a mean-field microkinetic model on optB88-vdW//rev-vdW-DF2 (worse than guessing on published processes) predicts that thermal-mode ALD of WSi<sub>2</sub>, step 1 WO<sub>2</sub>Cl<sub>2</sub>, step 2 SiH<sub>3</sub>N(CH<sub>3</sub>)<sub>2</sub>, on the Si-terminated tetragonal WSi<sub>2</sub>(112) growth surface (doses: 10 Pa for 2 s then 100 Pa for 10 s, with 5 s purges) (remark: this model missed its lab check; some by-products' volatility is assumed; saturation is unsure, as dense layers rebuild the surface; no growth of WSi2, with solid SiO2 favoured; that may be false, as this functional puts deposition too far uphill; not yet steady) has a net Si growth per cycle (100 °C) of -0.0089 atoms/nm² and a net W growth per cycle (100 °C) of 0.015 atoms/nm².
a mean-field microkinetic model on optB88-vdW//rev-vdW-DF2 (worse than guessing on published processes) predicts that TiSi<sub>2</sub> by thermal atomic layer deposition, Ti(CH<sub>3</sub>)Cl<sub>3</sub>, SiHCl<sub>3</sub>, H<sub>2</sub> (ABC sequence), on Si-terminated C49-TiSi<sub>2</sub>(021) (axes a < c < b) (doses: 10 Pa for 2 s then 100 Pa for 10 s then 100 Pa for 10 s, with 5 s purges) (remark: this model missed its lab check; the model has no sink for the precursor's carbon, so any that stays limits growth; some by-products' volatility is assumed; saturation is unsure, as dense layers rebuild the surface; no growth of TiSi2, with solid C favoured; that may be false, as this functional puts deposition too far uphill) has a net Si growth per cycle (100 °C) of 0.00 atoms/nm² and a net Ti growth per cycle (100 °C) of 0.00 atoms/nm².
a mean-field microkinetic model on r2SCAN+rVV10//rev-vdW-DF2 (worse than guessing on published processes) gives TiSi by thermal ALD from TiBr<sub>4</sub> (first pulse), SiCl<sub>4</sub> (second pulse) and H<sub>2</sub> (third pulse) on the Si-terminated TiSi(210) surface (axes b < c < a) (doses: 10 Pa for 2 s then 100 Pa for 10 s then 100 Pa for 10 s, with 5 s purges) (remark: this model missed its lab check; some by-products' volatility is assumed; no growth of TiSi; that may be false, as this functional puts deposition too far uphill; not yet steady) a net Si growth per cycle (200 °C) of 0.028 atoms/nm².
a mean-field microkinetic model on r2SCAN+rVV10//rev-vdW-DF2 (worse than guessing on published processes) predicts that thermal ALD of TaSi2 on Si-terminated TaSi2(10-12) from TaH3Cp2, then SiH3N(CH3)2 (doses: 10 Pa for 2 s then 100 Pa for 10 s, with 5 s purges) (remark: this model missed its lab check; the model has no sink for the precursor's carbon, so any that stays limits growth; saturation is unsure, as dense layers rebuild the surface; no growth of TaSi2, with solid SiC favoured; that may be false, as this functional puts deposition too far uphill) has a net Si growth per cycle (200 °C) of 0.00 atoms/nm², a net Ta growth per cycle (200 °C) of 0.00 atoms/nm², a net Si growth per cycle (300 °C) of 0.00 atoms/nm², a net Ta growth per cycle (300 °C) of 0.00 atoms/nm², a net Si growth per cycle (400 °C) of 0.00 atoms/nm² and a net Ta growth per cycle (400 °C) of 0.00 atoms/nm².